We ran r2SCAN+rVV10 on Pb$_5$O$_4$S (space group #11) and found that its O p character of the valence band edge is 47 %.